{"formula": "AlN (aluminum nitride)", "case": "B_Al–B_Al complex, spin-1/2 center with charge -1 and roughly C1 symmetry", "xc": "r2SCAN on HSE06 geometries", "remark": "this charge is never the stable one", "net spin on all the Al atoms [electrons]": 0.27, "net spin on all the B atoms [electrons]": 0.48, "net spin on all the N atoms [electrons]": 0.25}
{"formula": "theta-Al2O3", "case": "Mg_Al–H_i complex, net charge +1, electron spin 1/2, host Al site with 6 bonds to O averaging 1.93 Å, symmetry close to C1", "xc": "DD-PBE0 on HSE06 geometries", "remark": "HSE06, which gave the structure, may spread the hole too far", "net spin on all the Al atoms [electrons]": -0.01, "net spin on all the H atoms [electrons]": 0.00, "net spin on all the Mg atoms [electrons]": 0.00, "net spin on all the O atoms [electrons]": 1.02}